DFT results

At the DFT-LDA level, Fe3 Ru1 (No. 194) (remark: doubtful: it includes the strain energy of another functional's geometry) shows a formation energy from the elements of -0.09 eV/atom.